According to MACE-MPA-0 (machine-learned potential), Mn6Fe6CoNi2 in Cm has an E_f of 0.07 eV/atom.